{"formula": "Al2CuNi", "sg": "P4/mmm, #123", "case": "+2.4% equibiaxial strain in (001)", "xc": "r²SCAN", "N(E) within ~0.2 eV of EF [states/eV per atom]": 0.244, "mean Fermi speed [10⁵ m/s]": 9.105}
{"formula": "Zn5Pt3", "sg": "Pmm2, #25", "xc": "optB88-vdW", "N(E) within ~0.2 eV of EF [states/eV per atom]": 0.327}
{"formula": "Sn2AuCu3Ag2", "sg": "Pm, #6", "xc": "revPBE", "N(E) within ~0.2 eV of EF [states/eV per atom]": 0.265}
{"formula": "Al5NbTi2", "sg": "Pmm2, #25", "case": "-1% equibiaxial strain in (100)", "xc": "PBEsol", "N(E) within ~0.2 eV of EF [states/eV per atom]": 0.492}